[PBE+U] Ba2O6TiZr (space group Fm-3m, cubic) (remark: doubtful: it includes the strain energy of another functional's geometry): total energy with respect to the P4/mmm structure = -10.84 meV per atom